Mn20Si12C (space group P2/m, #10) | r2SCAN meta-GGA | DOS at the Fermi level 0.44 per eV per atom